Computed values

DFT (PBEsol) predicts that ordered Cd0.5Zn0.5HF (space group Cmmm) (pressure: 10 GPa) has a mean atomic volume of 10.3 Å³ per atom.

DFT (PBEsol) gives ZrWGeSi3 (space group Amm2) a mean atomic volume of 15.1 Å³ per atom.

SevenNet-0 (machine-learned potential) predicts that BaPbRu2O6 (space group Imm2) has a B_0 of 133 GPa.

PET-OMAD-S (machine-learned potential) gives ordered HgS0.5Se0.5 (space group P3m1) (lattice fixed to that of Cd2SSe) (remark: without LO-TO splitting) a highest-frequency Γ mode without LO–TO splitting of 253 1/cm.

PBE+D3(BJ) gives Ca2BeF6 (space group Immm) a mean atomic volume of 12.0 Å³ per atom.

SevenNet-l3i5 (machine-learned potential) predicts that Sr2TiGeO6 (space group Fm-3m) has an E_f of -2.70 eV atom⁻¹.

HSE06 hybrid DFT predicts that Mn3Fe3O8 (space group R-3m) (remark: not the ground state) has a net magnetic moment μ of 2.00 Bohr magnetons per atom.

PET-MAD-S 1.6 (machine-learned potential) predicts that Cd3SeTe2 (space group C2/m) has a mean atomic volume of 26.4 Å³ per atom.

DFT-LDA gives ordered In0.875Ga0.125As (space group Pm) an a-axis length of 7.329 Å, a b of 4.233 Å, a cell length c of 14.04 Å, a ρ_calc of 5.702 g cm⁻³, an avg. NN distance r_NN of 2.566 Å and a conventional unit-cell parameter β of 100.0 deg.

DFT (PBE) predicts that ordered KTa0.5Nb0.5O3 (space group R3m) (biaxially strained by +1.5% in the (0001) plane) has an a-axis length of 5.797 Å, a cell length c of 13.93 Å, a ρ_calc of 5.506 g cm⁻³, an avg. NN distance r_NN of 2.094 Å, a shortest O nearest-neighbour distance of 1.919 Å and a maximum first-shell bond length around oxygen of 2.164 Å.

DFT-LDA predicts that TiCl3 (space group P-31m) has an E_f of -1.94 eV atom⁻¹. Measurements on TiCl3 (phase not stated) find a formation enthalpy of -1.812 eV/atom (298 K).

DFT (PBE) gives a free-standing 2D crystal of MoS2 (-0.8% in-plane uniaxial strain perpendicular to the shortest lattice vector) an electron affinity of 4.25 eV.